First-principles data

According to r2SCAN meta-GGA, a (010) slab of PdPtSi$_2$ (Pmc2$_1$) (thickness t = 6.0 Å) has a vacuum work function of 4.98 eV. According to HSE06 hybrid DFT, a (010) slab of Ru$_5$Cr (Cm) (thickness t = 5.3 Å) has a vacuum work function of 4.58 eV. At the HISS+SOC level, a (110) slab of GaAuCa$_2$ (P4/mmm) (thickness t = 5.0 Å) shows a vacuum work function of 2.95 eV. According to r2SCAN meta-GGA, a (110) slab of AgY$_2$Mg (P4/mmm) (thickness t = 10.4 Å) has a vacuum work function of 3.58 eV. At the DFT-LDA level, a (11$\bar{2}$0) slab of Y$_4$SnC$_2$Bi (P$\bar{6}$m2) (thickness t = 9.0 Å) shows a vacuum work function of 3.08 eV. According to DFT (PBEsol), the (001) surface of Nb2NiGe2 (C2/m) (8.2 Å film) has a vacuum work function of 4.13 eV. At the DFT (PBEsol) level, the (110) surface of Co5Ga4Ge (P4/mmm) (8.0 Å film) shows a vacuum work function of 4.89 eV. At the DFT (PBEsol) level, a (110) slab of GaInAsSb (P4mm) (thickness t = 16.1 Å) (remark: doubtful) shows a vacuum work function of 4.32 eV. According to optB88-vdW, the (110) surface of NbPd2 (I4/mmm) (4.7 Å film) has a vacuum work function of 4.84 eV. At the DFT (PBEsol) level, a (110) slab of Cu$_2$Pt (I4$_1$/amd) (thickness t = 7.8 Å) shows a vacuum work function of 4.92 eV. At the HSE06 hybrid DFT level, a (110) slab of GaMoTa$_2$ (P4/mmm) (thickness t = 4.7 Å) shows a vacuum work function of 4.91 eV. At the DFT (PBEsol) level, a (110) slab of InCuAu$_3$ (P2$_1$/c) (thickness t = 8.7 Å) shows a vacuum work function of 4.77 eV. According to HSE06 hybrid DFT, a (100) slab of Al$_2$Ru$_3$B$_2$ (Cmmm) (thickness t = 7.6 Å) has a vacuum work function of 4.41 eV. According to HSE12, the (101) surface of Sc5Ir4In (P4/mmm) (9.2 Å film) (remark: doubtful) has a vacuum work function of 3.40 eV. At the HISS level, the (100) surface of Ir3Rh (I4/mmm) (7.6 Å film) shows a vacuum work function of 5.83 eV. At the DFT (PBEsol) level, a (11$\bar{2}$0) slab of Y$_4$N$_3$ (R$\bar{3}$m) (thickness t = 5.2 Å) shows a vacuum work function of 2.68 eV. According to PBEsol+SOC, a (101) slab of Fe$_2$PrSi$_2$ (I4/mmm) (thickness t = 3.6 Å) has a vacuum work function of 4.61 eV. At the DFT-LDA level, a (100) slab of Sc$_5$GeTe$_4$ (I4/m) (thickness t = 4.6 Å) shows a vacuum work function of 3.80 eV. According to HSE06 hybrid DFT, the (100) surface of CoTi2Ge2 (P4/mbm) (9.1 Å film) has a vacuum work function of 4.04 eV. According to DFT (PBEsol), a (001) slab of Pt$_2$Co (Cmcm) (thickness t = 9.5 Å) has a vacuum work function of 5.38 eV. At the rev-vdW-DF2 level, a (10$\bar{1}$0)-oriented slab of GaRhLa (thickness t ≈ 12 Å (ordered-cell indices), Zr substitution at the outermost La sites) shows a vacuum work function of 3.96 eV. At the DFT-LDA level, a (11$\bar{2}$0) slab of Cu$_3$YP$_2$ (P$\bar{3}$m1) (thickness t = 5.9 Å) shows a vacuum work function of 4.59 eV. At the HSE06 hybrid DFT level, the (010) surface of LiSbS (P21/m) (10.9 Å film) shows a vacuum work function of 4.22 eV. At the DFT (PBEsol) level, a (100) slab of GaFe$_5$ (C2/m) (thickness t = 10.4 Å) shows a vacuum work function of 4.22 eV. According to HLE17, a (001) film of TaMo (about 11 Å thick ({110} on the underlying cubic axes), with Nb for the outermost Ta) has a vacuum work function of 4.82 eV. According to r2SCAN+D3(BJ)-ATM, the (111) surface of Nb2Ru6B (Fm-3m) (9.1 Å film) has a vacuum work function of 4.96 eV. According to r2SCAN+rVV10, a (10$\bar{1}$1) slab of Ni$_2$Se$_3$ (R$\bar{3}$c) (thickness t = 5.0 Å) has a vacuum work function of 5.30 eV. According to BLYP, a (001) slab of TaAsTe (Immm) (thickness t = 6.4 Å) has a vacuum work function of 4.47 eV. At the r2SCAN+rVV10 level, a (010) slab of RhMoP (Pnma) (thickness t = 5.8 Å) shows a vacuum work function of 4.84 eV. According to HSE12s, a (10-10) film of CoAuSn4 (about 8 Å thick ({211} on the underlying cubic axes)) has a vacuum work function of 4.49 eV. According to DFT (PBEsol), a (100) slab of RhScLaSi$_2$ (I$\bar{4}$m2) (thickness t = 4.2 Å) has a vacuum work function of 2.77 eV. According to GAM, the (100) surface of TiMo6 (Fmmm) (7.8 Å film) has a vacuum work function of 3.79 eV.